First-principles data

Nb₂CSi (space group Pmmn), on the lattice of Hf2CSi | PBE | mean distance to the nearest neighbour: 2.307 Å | mean distance from the Nb site to its 2 nearest neighbours: 2.180 Å
BaSrZr2O6 (space group Imm2), +2.4% uniaxial strain along [001], other dimensions held | PBE | mean distance to the nearest neighbour: 2.236 Å | shortest distance from Ba to its first shell of neighbours: 2.732 Å | longest distance from Ba to its first shell of neighbours: 3.345 Å
ScB₂N₃ (space group R-3c), on the lattice of AlB2N3 | rev-vdW-DF2 | mean distance to the nearest neighbour: 1.501 Å | mean distance from the Sc site to its 3 nearest neighbours: 1.985 Å
thallium pyrovanadate (Tl₄V₂O₇) (space group P-3m1), +2% uniaxial strain along [1-100], other dimensions held | PBE | mean distance to the nearest neighbour: 2.020 Å | shortest distance from V to its first shell of neighbours: 1.705 Å | longest distance from V to its first shell of neighbours: 1.814 Å
VNbC₂ (space group P-6), on the lattice of TaNbC2 | r2SCAN | mean distance to the nearest neighbour: 2.129 Å | mean distance from the V site to its first shell of neighbours: 2.142 Å
Ag3Zn3Ge2 (space group Pmm2), +2.4% biaxial strain in the (001) plane, other dimensions held | r2SCAN | mean distance to the nearest neighbour: 2.806 Å | shortest distance from Zn to its first shell of neighbours: 2.788 Å | longest distance from Zn to its first shell of neighbours: 3.010 Å
Ga2PSb (space group P3m1), on the lattice of Ga2AsSb | PBEsol | mean distance to the nearest neighbour: 2.479 Å | mean distance from the P site to its 4 nearest neighbours: 2.479 Å
WHfSTe3, sheet, on the lattice of WMoSTe3 | PBEsol | mean distance to the nearest neighbour: 2.584 Å | height between the outermost atoms: 3.963 Å | mean distance from the Hf site to its 6 nearest neighbours: 2.723 Å
YRu₂RhSi₂ (space group Cmmm), +1.12% shear strain between [100] and [001] | PBEsol | mean distance to the nearest neighbour: 2.516 Å | shortest distance from Si to its first shell of neighbours: 2.386 Å | longest distance from Si to its first shell of neighbours: 2.413 Å
rhodium dioxide (RhO₂), 2D sheet, +1% biaxial strain in its plane | PBEsol | mean distance to the nearest neighbour: 1.991 Å | height between the outermost atoms: 1.800 Å | shortest distance from O to its first shell of neighbours: 1.991 Å | longest distance from O to its first shell of neighbours: 1.991 Å
MgMnF₄ (space group Cmmm), +3% uniaxial strain along [010], other dimensions held | PBE | mean distance to the nearest neighbour: 2.055 Å | shortest distance from Mg to its first shell of neighbours: 2.019 Å | longest distance from Mg to its first shell of neighbours: 2.072 Å
Bi2O2Se (space group I4/mmm), -4.5% uniaxial strain along [001], other dimensions held | PBEsol | mean distance to the nearest neighbour: 2.479 Å | shortest distance from O to its first shell of neighbours: 2.298 Å | longest distance from O to its first shell of neighbours: 2.298 Å